Formula  Symmetry  Theory  Remark  Highest phonon wavenumber at q = 0 (without LO–TO splitting) [cm-1]
BaPtZnIn  R3m  DFT (PBEsol)  without LO-TO splitting  187